Computed values

crystal	symmetry	theory	remark	result
WPt	Pmma, No. 51	r²SCAN	-	bulk modulus K 322 GPa
La2AlI2	P-3m1	r²SCAN	-	magnetic moment per atom 0.0 μ_B/atom
Hg3Ge18O6N20	P-6	r²SCAN	with spin-orbit coupling	ΔE vs. competing phases 42 meV per atom
Na2S3	Cm, No. 8	r2SCAN+rVV10	-	dn_avg/dP 45.56 10⁻³ per GPa; stress-optical constant C_max 56.6 per TPa; largest longitudinal-mode acousto-optic figure of merit 126.87 10⁻¹⁵ s³/kg; largest Brillouin scattering figure of merit n⁷p²/ρv 3359 10⁻⁹ m² s/kg
CaPr2Y2Zn3	P4/mmm, No. 123	r²SCAN	-	bulk modulus K 41 GPa
MnAlSi	I4mm, No. 107	r²SCAN	-	atomic volume 12 Å³/atom
ordered InAs0.5P0.5	Pna21, No. 33	r²SCAN	-	r2SCAN-BTE κl ∥ a at 300 K 37.13 W/m·K; b-axis lattice thermal conductivity at 300 K from the Boltzmann transport equation with r2SCAN 32.93 W/m·K; c-axis phonon thermal conductivity κph at T = 300 K (Boltzmann transport equation, r²SCAN meta-GGA) 36.36 W/m·K; Λ at κ_cum/κL = 0.5 (r2SCAN phonon BTE, 300 K) 1105.3 nm; lattice contribution to the thermal conductivity at 300 K (directional average, single isotope per element, r2SCAN + BTE) 35.57 W/m·K; proportion of the scattering of heat-conducting phonons due to four-phonon processes at 300 K with the r²SCAN meta-GGA 29 %
LiAgCdSnSe4	I-4	HSE	-	computed E_gap 1.7 eV